Calculated properties

Task: estimate the r2SCAN meta-GGA result for the (110) surface of FeNiP4 (P2/m) (5.0 Å film) (remark: doubtful: it includes the strain energy of another functional's geometry).
Answer: surface energy 0.90 J/m2

Task: estimate the PET-OMat-S (machine-learned potential) result for the (111) surface of L12 Fe3Ni (Pm-3m) (6.0 Å film).
Answer: surface energy 2.22 J/m2

Task: estimate the DFT-LDA result for the (11-20) surface of HgZnTe2 (R3m) (4.4 Å film).
Answer: surface energy 0.27 J/m2

Q: What does revPBE give for the (010) surface of Ga5P2As3 (Cm) (7.9 Å film) (remark: doubtful: it includes the strain energy of another functional's geometry)?
A: The surface energy is 0.54 J/m2.